DFT results

## K6HgSe4 (P63mc)
r2SCAN+rVV10 results
effective mass of electrons: 0.33 m₀

## RbTlAgBr6 (#5)
r2SCAN+rVV10 results
effective mass of electrons: 5.30 m₀

## C6H4BrHgNO2 (C2/c)
r2SCAN+rVV10 results
effective mass of electrons: 1.10 m₀

## C26H32F2S2 (#2)
r2SCAN+rVV10 results
effective mass of electrons: 3.80 m₀

## TlZnInF6 (Imma)
r²SCAN results
effective mass of electrons: 1.20 m₀

## Sr5Al10Si14O48 (#1)
r²SCAN results
effective mass of electrons: 0.57 m₀

## KCaCo2Cl8 (P-1)
r2SCAN+U+rVV10 results
effective mass of electrons: 12.00 m₀

## Rb3Pr3P4S16 (#2)
r2SCAN+rVV10 results
effective mass of electrons: 5.20 m₀

## Ba3AsN (#12)
r2SCAN+rVV10 results
effective mass of electrons: 0.47 m₀

## C16H17ClO2Sn (#9)
r2SCAN+rVV10 results
effective mass of electrons: 7.30 m₀

## K2CaPu3O12 (#12)
r²SCAN results
effective mass of electrons: 6.20 m₀

## MnSb2F12 (P-1)
r2SCAN+U+rVV10 results
effective mass of electrons: 0.76 m₀

## C11H11NO5Zn (#4)
r2SCAN+rVV10 results
effective mass of electrons: 19.00 m₀

## Tl5ScS4 (#12)
r2SCAN+rVV10 results
effective mass of electrons: 0.39 m₀

## NaLiCe2S4 (Imma)
r²SCAN results
effective mass of electrons: 0.89 m₀

## Li2MnGeO4 (#31)
r2SCAN+U results
effective mass of electrons: 0.46 m₀

## RbAg3Cd(CN)6 (#149)
r²SCAN results
effective mass of electrons: 0.70 m₀

## HfGe(BO3)2 (#148)
r²SCAN results
effective mass of electrons: 1.10 m₀

## RaLuSi4N7 (#186)
r²SCAN results
effective mass of electrons: 0.46 m₀

## C19H13N3 (#2)
r2SCAN+rVV10 results
effective mass of electrons: 22.00 m₀

## Ba3SnS5 (#140)
r2SCAN+rVV10 results
effective mass of electrons: 0.84 m₀

## LiSr2SiO4F (#11)
r²SCAN results
effective mass of electrons: 0.49 m₀

## Rb2NaZrOF5 (I4mm)
r²SCAN results
effective mass of electrons: 12.00 m₀

## C16H16BrNO2 (#2)
r2SCAN+rVV10 results
effective mass of electrons: 3.80 m₀

## Tl2LaNpS4 (#10)
r2SCAN+rVV10 results
effective mass of electrons: 2.70 m₀

## RbAgNiCl6 (#149)
r2SCAN+U+rVV10 results
effective mass of electrons: 13.00 m₀

## Tl2NdSmSe4 (#10)
r2SCAN+rVV10 results
effective mass of electrons: 0.80 m₀

## VAt2 (#164)
r2SCAN+rVV10 results
effective mass of electrons: 2.00 m₀

## YAl2CmO6 (#44)
r²SCAN results
effective mass of electrons: 4.10 m₀

## PuHfO3 (#62)
r²SCAN results
effective mass of electrons: 1.80 m₀

## CeCu2NpO2S2 (#99)
r²SCAN results
effective mass of electrons: 1.20 m₀

## Rb2Np2O7 (#74)
r²SCAN results
effective mass of electrons: 3.60 m₀